crystal  symmetry  system  method  remark  result
AgInGeO4  I-4, no. 82  -  r2SCAN meta-GGA  doubtful  average ε∞ 3.628; direction-averaged n(0) 1.905
Cs6AgAu3I2 (cesium silver gold iodide)  I4mm, no. 107  -  DFT (PBEsol)  doubtful  average ε∞ 5.219; direction-averaged n(0) 2.284
Ca5MgSe6 (calcium magnesium selenide)  Cm, no. 8  -  r2SCAN meta-GGA  -  average ε∞ 3.753; direction-averaged n(0) 1.937
InSbF6  C2/m  +0.75% shear strain between [100] and [010]  r2SCAN meta-GGA  -  average ε∞ 2.594; direction-averaged n(0) 1.611
Mg3ZnSi4As8  P1, no. 1  -  r2SCAN meta-GGA  -  average ε∞ 9.153; direction-averaged n(0) 3.025
Ba5PbSr2Ta4O18  P-6, no. 174  -  DFT (PBEsol)  -  average ε∞ 4.266; direction-averaged n(0) 2.065; birefringence (ne − no) -0.165
potassium diiodoaurate(I)  P63/mmc, no. 194  -  r2SCAN meta-GGA  -  average ε∞ 2.669; direction-averaged n(0) 1.634; birefringence (ne − no) 0.365
RbC2N2Br  C2/m  -2.25% biaxial strain in the (001) plane, other dimensions held  EV93  -  average ε∞ 2.270; direction-averaged n(0) 1.507
Rb2SbF5  Cmcm  -  r2SCAN meta-GGA  -  average ε∞ 2.321; direction-averaged n(0) 1.524
SrAl2Te4 (strontium aluminum telluride)  P4/nbm, no. 125  -1% equibiaxial strain in (110)  DFT (PBEsol)  doubtful  average ε∞ 8.025; direction-averaged n(0) 2.833
Cs2Rb2K3NaS4  Fmm2  -  r2SCAN meta-GGA  -  average ε∞ 3.304; direction-averaged n(0) 1.817
calcium indium oxide  P21/m, no. 11  -  r2SCAN meta-GGA  -  average ε∞ 3.795; direction-averaged n(0) 1.948
In2AlGa3As6 (indium aluminum gallium arsenide)  P1, no. 1  lattice parameters set to In2AlGa3P6 values  DFT (PBEsol)  doubtful  average ε∞ 11.82; direction-averaged n(0) 3.438
Cs6AgAuO2 (cesium silver gold oxide)  P-6m2, no. 187  -  EV93  -  average ε∞ 4.468; direction-averaged n(0) 2.114
cubic double perovskite strontium aluminum tantalate  -  -  AM05  -  average ε∞ 4.379; direction-averaged n(0) 2.093; birefringence (ne − no) 0.000
orthorhombic barium silicide  Pnma, no. 62  -1.6% equibiaxial strain in (010)  r2SCAN meta-GGA  doubtful  average ε∞ 10.71; direction-averaged n(0) 3.273